a mean-field microkinetic model on optB88-vdW//rev-vdW-DF2 (worse than guessing on published processes) predicts that thermal ALD of NiSi on Ni/Si-terminated NiSi(010) (axes b < a < c) from Ni(CH<sub>2</sub>CHCH<sub>2</sub>)<sub>2</sub>, then SiH<sub>4</sub> (doses: 10 Pa for 2 s then 100 Pa for 10 s, with 5 s purges) (remark: this model missed its lab check; growth from the precursor alone may be false; the precursor already loosens a ligand as it lands; the model has no sink for the precursor's carbon, so any that stays limits growth; saturation is unsure, as dense layers rebuild the surface) has a lower limit of the ALD temperature window (scanned from 50 to 400 °C) of 50 °C.
a mean-field microkinetic model on r²SCAN+rVV10//rev-vdW-DF2 (worse than guessing on published processes) gives three-step thermal ALD of Ir on Ir(100) (CpIr(ethylene)2 → O<sub>3</sub> → H<sub>2</sub>) (doses: 10 Pa for 2 s then 100 Pa for 10 s then 100 Pa for 10 s, with 5 s purges) (remark: this model missed its lab check; the model has no sink for the precursor's carbon, so any that stays limits growth) a lower limit of the ALD temperature window (scanned from 50 to 400 °C) of 75 °C.
a mean-field microkinetic model on RPBE//rev-vdW-DF2 (worse than guessing on published processes) gives thermal ALD of MoSi2 on Mo/Si-terminated tetragonal MoSi2(110) from MoF6, then SiH4, then H2 (doses: 10 Pa for 2 s then 100 Pa for 10 s then 100 Pa for 10 s, with 5 s purges) (remark: this model missed its lab check; some by-products' volatility is assumed; saturation is unsure, as dense layers rebuild the surface; a dose's limit may be the assumed depth at some temperatures) a lower limit of the ALD temperature window (scanned from 50 to 400 °C) of 100 °C and an upper edge of the ALD window within the scanned range of 50 to 400 °C of 400 °C.
a mean-field microkinetic model on rev-vdW-DF2 (worse than guessing on published processes) gives thermal ALD of nickel films on Ni(111) from [Ni(acac)2] with consecutive O<sub>3</sub> and H<sub>2</sub> exposures (doses: 10 Pa for 2 s then 100 Pa for 10 s then 100 Pa for 10 s, with 5 s purges, acac: acetylacetonate) (remark: this model missed its lab check; may miss an oxide, with no Hubbard U; the model has no sink for the precursor's carbon, so any that stays limits growth; the precursor may go on decomposing, so the real window may end far lower; the film may be impure) a lower limit of the ALD temperature window (scanned from 50 to 400 °C) of 100 °C.
a mean-field microkinetic model on RPBE//rev-vdW-DF2 (worse than guessing on published processes) predicts that thermal-mode ALD Mo on Mo(110) (precursor: Mo(C<sub>6</sub>H<sub>6</sub>)(CO)<sub>3</sub>, co-reactant: O<sub>3</sub>) (doses: 10 Pa for 2 s then 100 Pa for 10 s, with 5 s purges) (remark: this model missed its lab check; the growth of metal is probably false, as such processes give oxides; the model has no sink for the precursor's carbon, so any that stays limits growth; saturation is unsure, as dense layers rebuild the surface; near this end, the lack of growth may be false, as a ligand can't leave in the model) has a lower limit of the ALD temperature window (scanned from 50 to 400 °C) of 150 °C.
a mean-field microkinetic model on optB88-vdW//rev-vdW-DF2 (worse than guessing on published processes) gives Ru growth on Ru(10-11) by thermal ALD with alternating pulses of Ru(DMPD)2 and N<sub>2</sub>H<sub>4</sub> (doses: 10 Pa for 2 s then 100 Pa for 10 s, with 5 s purges, dmpd: 2,4-dimethylpentadienyl) (remark: this model missed its lab check; the model has no sink for the precursor's carbon, so any that stays limits growth) a lower limit of the ALD temperature window (scanned from 50 to 400 °C) of 300 °C.